First-principles data

rhombohedral bismuth scandium oxide (BiSc<sub>3</sub>O<sub>6</sub>) (space group R-3, rhombohedral) was studied in GGA-PBEsol, where its enthalpy of formation equals -2.94 eV/atom.

Within r2SCAN+D3(BJ), C12H16Cl2AuN4O2 (space group #2) (at a pressure of 8 GPa) is found to have a lattice parameter a of 3.291 Å, a lattice parameter b of 7.386 Å, a cell length c of 11.97 Å, a crystallographic density D<sub>x</sub> of 2.993 g cm⁻³, a mean NN distance of 1.230 Å and a shortest bond length from Cl to its first coordination sphere of 2.419 Å.

Within SevenNet-0 (machine-learned potential), orthorhombic intermetallic Mo<sub>3</sub>PtNi<sub>2</sub> (space group Cmmm, orthorhombic) (remark: doubtful: it relaxed to a cell whose proportions differ from the given one's by over 8%) is found to have a V/N of 13.8 Å^3/atom.

BeMg2SeTe2 (space group Imm2) (-1.2% biaxial strain in the (010) plane) was studied in GGA-PBEsol, where its V/N equals 26.5 Å^3/atom.